Calculated properties

| Compound | Space group | Case | Functional | Remark | Result |
|---|---|---|---|---|---|
| Ba3SrF8 | I4/mmm | - | r²SCAN | - | vibrational contribution to the free energy at 50 K 35 meV atom⁻¹; vibrational contribution to the free energy at 100 K 32 meV atom⁻¹; vibrational contribution to the free energy at 200 K 15 meV atom⁻¹; vibrational contribution to the free energy at 298 K -12 meV atom⁻¹; vibrational contribution to the free energy at 600 K -137 meV atom⁻¹; vibrational contribution to the free energy at 1000 K -362 meV atom⁻¹ |
| rhombohedral In₂Zn₃Te₆ | R3 | negative charge carriers (e⁻) | r2SCAN with spin–orbit coupling | - | maximum power factor divided by relaxation time at room temperature with a Seebeck coefficient magnitude of at least 100 μV/K 1.5 ×10¹⁰ W/(m K² s) |
| La2YB10O19 | C2 | - | r²SCAN | - | E_form -2.9 eV/atom |
| tetragonal KBS₂O₈ | P4/ncc | - | r²SCAN | - | electron Fröhlich coupling constant 2.98; polaronic binding energy of a conduction electron 180 meV; electron polaron effective mass 1.1 m0; hole Fröhlich coupling constant 9.38; mean LO phonon frequency ωLO 58 meV |
| monoclinic FePSe | P2₁/c | - | HSE06 with spin–orbit coupling | - | ni at 600 K 3.1e+16 per cm³; ni at 900 K 1.4e+18 per cm³ |
| tetragonal aluminium phosphate | I4̄ | negative charge carriers (e⁻) | r2SCAN with spin–orbit coupling | - | Seebeck coefficient S at T = 900 K and doping concentration 1e+18 cm⁻³ -562 μV/K; Seebeck coefficient S at T = 900 K and doping concentration 1e+19 cm⁻³ -365 μV/K; Seebeck coefficient S at T = 900 K and doping concentration 1e+20 cm⁻³ -179 μV/K |
| orthorhombic BaAsF | Cmcm | negative charge carriers (e⁻) | r2SCAN with spin–orbit coupling | The undoped crystal's own electrons and holes change the coefficient by 10 μV/K or more up to 10²¹ per cm³ at 300 K, up to 10²¹ at 600 K and up to 10²¹ at 900 K, and the second set's often at heavier doping and lower temperature too. Those values, of which some even have their sign reversed, hang on the overlap, and on giving electrons and holes the same relaxation time. r2SCAN can close a real gap. HSE06 gives these bands no gap | Seebeck coefficient S at T = 900 K and doping concentration 1e+18 cm⁻³ 1 μV/K; Seebeck coefficient S at T = 900 K and doping concentration 1e+19 cm⁻³ 1 μV/K; Seebeck coefficient S at T = 900 K and doping concentration 1e+20 cm⁻³ 1 μV/K; Seebeck coefficient S at T = 900 K and doping concentration 1e+21 cm⁻³ 2 μV/K |
| monoclinic HgCu₂SiTeS₃ | Cm | negative charge carriers (e⁻) | HSE06 with spin–orbit coupling | - | Seebeck coefficient S at T = 900 K and doping concentration 1e+18 cm⁻³ -507 μV/K; Seebeck coefficient S at T = 900 K and doping concentration 1e+19 cm⁻³ -316 μV/K; Seebeck coefficient S at T = 900 K and doping concentration 1e+20 cm⁻³ -152 μV/K |
| orthorhombic AlZr₃C | Cmcm | - | r²SCAN | - | superconducting gap parameter Δ 0.076 meV; London length λL 62 nm; superconducting coherence length 760 nm; phonon-enhanced Sommerfeld coefficient 11 mJ/(K² mol of formula units); D(EF) including both spins 0.64 per eV per atom; free-carrier plasma frequency 3.8 eV |
| orthorhombic CaBaGe | Pnma | negative charge carriers (e⁻) | r2SCAN with spin–orbit coupling | The undoped crystal's own electrons and holes change the coefficient by 10 μV/K or more up to 10¹⁸ per cm³ at 600 K and up to 10¹⁹ at 900 K, and the second set's often at heavier doping and lower temperature too. Those values hang on the gap, and on giving electrons and holes the same relaxation time. r2SCAN usually makes a gap too narrow. HSE06 gives these bands a gap of 0.68 eV | Seebeck coefficient S at T = 600 K and doping concentration 1e+18 cm⁻³ -374 μV/K; Seebeck coefficient S at T = 600 K and doping concentration 1e+19 cm⁻³ -277 μV/K; Seebeck coefficient S at T = 600 K and doping concentration 1e+20 cm⁻³ -126 μV/K; Seebeck coefficient S at T = 600 K and doping concentration 1e+21 cm⁻³ -61 μV/K |
| orthorhombic HfAg₂BaSe₄ | I222 | - | r2SCAN and r2SCAN+rVV10 | - | highest longitudinal-optic (LO) polar mode frequency 251 1/cm |
| orthorhombic Ni₃Cs₂S₄ | Fmmm | at T = 600 K | r²SCAN | - | v_median of heat carriers along the axis of smallest κ 0.76 km s⁻¹; median lifetime of heat-carrying phonons along the direction of lowest thermal conductivity 3.9 ps |
| AlMoO3 | P21/m | - | r2SCAN+U | without LO-TO splitting | highest Γ-point phonon frequency 828 1/cm |
| pyrochlore Y2Ti2O7 | Fd-3m | - | r²SCAN | - | average vibrational frequency of the yttrium atoms 153 1/cm; average vibrational frequency of the titanium atoms 275 1/cm; average vibrational frequency of the oxygen atoms 420 1/cm |
| rhombohedral CrCoLa₂O₆ | R3̄ | at T = 300 K | r2SCAN+U | - | phonon frequency below which 50% of the heat is carried 82 1/cm; phonon frequency below which 90% of the heat is carried 333 1/cm |
| monoclinic LaGeS₃ | P2₁/c | p-type conduction | HSE06 with spin–orbit coupling | - | peak relaxation-time-normalized power factor at room temperature 4.2 ×10¹⁰ W/(m K² s); peak relaxation-time-normalized power factor at 600 K 9.3 ×10¹⁰ W/(m K² s); peak relaxation-time-normalized power factor at 900 K 12 ×10¹⁰ W/(m K² s) |
| orthorhombic holmium sesquiselenide | Fddd | at T = 300 K | r2SCAN+rVV10 | - | intragranular κ_lat along the a axis (grain size 100 nm) 1.7 W/m·K; lattice thermal conductivity κL of an individual 100 nm crystallite along the b axis 1.6 W/m·K; lattice thermal conductivity along the c axis within a single 100 nm grain 1.6 W/m·K |
| rhombohedral Pt₂CsSe₃ | R3̄m | - | r2SCAN+rVV10 and r2SCAN | - | centre of the most intense infrared absorption band 228 1/cm; intensity of the strongest infrared line 71.4 km/mol; infrared intensity sum 203 km/mol; highest longitudinal-optic (LO) polar mode frequency 232 1/cm |
| DyTaO4 | C2/c | - | r²SCAN | - | rms atomic displacement of dysprosium per Cartesian direction at 0 K 0.029 Å; rms atomic displacement of tantalum per Cartesian direction at 0 K 0.027 Å; rms atomic displacement of oxygen per Cartesian direction at 0 K 0.054 Å |
| triclinic BiMgO₅As | P1̄ | - | r²SCAN | - | centre of the most intense infrared absorption band 531 1/cm; intensity of the strongest infrared line 751 km/mol; infrared intensity sum 5646 km/mol; highest longitudinal-optic (LO) polar mode frequency 899 1/cm |
| orthorhombic lead uranate | Pbcm | - | HSE | - | electronic dielectric constant 4.94; RI 2.22; double refraction 0.053; electronic zero-frequency reflectivity R(0) 0.144; electronic polarizability αe 12.5 Å³ per formula unit |
| orthorhombic lithium orthoniobate | Pmn2₁ | at T = 600 K | r²SCAN | - | phonon frequency below which 50% of the heat is carried 74 1/cm; phonon frequency below which 90% of the heat is carried 268 1/cm |
| monoclinic TiHf₂S₆ | C2/m | at T = 300 K | r2SCAN+rVV10 | - | phonon frequency below which 50% of the heat is carried 35 1/cm; phonon frequency below which 90% of the heat is carried 116 1/cm |
| tetragonal Ga₂Ta₃ | P4/mbm | negative charge carriers (e⁻) | r2SCAN with spin–orbit coupling | The undoped crystal's own electrons and holes change the coefficient by 10 μV/K or more up to 10²¹ per cm³ at 300 K, up to 10²¹ at 600 K and up to 10²¹ at 900 K, and the second set's often at heavier doping and lower temperature too. Those values, of which some even have their sign reversed, hang on the overlap, and on giving electrons and holes the same relaxation time. HSE06 gives these bands no gap | Seebeck coefficient S at T = 900 K and doping concentration 1e+18 cm⁻³ 24 μV/K; Seebeck coefficient S at T = 900 K and doping concentration 1e+19 cm⁻³ 24 μV/K; Seebeck coefficient S at T = 900 K and doping concentration 1e+20 cm⁻³ 24 μV/K; Seebeck coefficient S at T = 900 K and doping concentration 1e+21 cm⁻³ 25 μV/K |
| hexagonal Mo₃RbSe₃ | P6₃/m | p-type conduction | HSE06 with spin–orbit coupling | - | Seebeck coefficient S at T = 600 K and doping concentration 1e+18 cm⁻³ -2 μV/K; Seebeck coefficient S at T = 600 K and doping concentration 1e+19 cm⁻³ -1 μV/K; Seebeck coefficient S at T = 600 K and doping concentration 1e+20 cm⁻³ 2 μV/K |
| orthorhombic silicon diphosphide | Pbam | negative charge carriers (e⁻) | HSE06 with spin–orbit coupling | - | Seebeck coefficient S at room temperature and doping concentration 1e+18 cm⁻³ -540 μV/K; Seebeck coefficient S at room temperature and doping concentration 1e+19 cm⁻³ -345 μV/K; Seebeck coefficient S at room temperature and doping concentration 1e+20 cm⁻³ -173 μV/K; Seebeck coefficient S at room temperature and doping concentration 1e+21 cm⁻³ -60 μV/K |
| Ca3Rh(CN)3 | P63/m | holes | HSE06 with spin–orbit coupling | - | peak relaxation-time-normalized power factor at room temperature 25 ×10¹⁰ W/(m K² s); peak relaxation-time-normalized power factor at 600 K 30 ×10¹⁰ W/(m K² s); peak relaxation-time-normalized power factor at 900 K 26 ×10¹⁰ W/(m K² s) |
| Mg30CdZnO32 | P4/mmm | at 600 K | r²SCAN | - | phonon frequency below which 50% of the heat is carried 67 1/cm; phonon frequency below which 90% of the heat is carried 299 1/cm |
| orthorhombic Zr₄C₃O | Cmmm | - | r²SCAN | - | free-carrier plasma frequency 4.9 eV; ⟨v_F²⟩^(1/2) 0.73 ×10⁶ m/s; D(EF) including both spins 0.22 per eV per atom; total e–ph coupling constant 0.40; electron-phonon coupling parameter for transport 0.46; phonon energy at which the cumulative transport electron-phonon coupling reaches half its total 34 meV |
| Sn3As4 | P-43m | electrons | HSE06 with spin–orbit coupling | - | maximum power factor divided by relaxation time at room temperature with a Seebeck coefficient magnitude of at least 100 μV/K 7.9 ×10¹⁰ W/(m K² s); maximum power factor divided by relaxation time at 600 K with a Seebeck coefficient magnitude of at least 100 μV/K 32 ×10¹⁰ W/(m K² s) |
| orthorhombic BaB₅O₇F₃ | Cmc2₁ | - | r²SCAN | - | largest component of the Pockels tensor 1.47 pm/V; maximum n³r 5.57 pm/V; maximum n³r/ε with ε along the applied field 1.08 pm/V |
| MgSc2O4 | Fd-3m | - | r²SCAN | without LO-TO splitting | highest Γ-point phonon frequency 629 1/cm |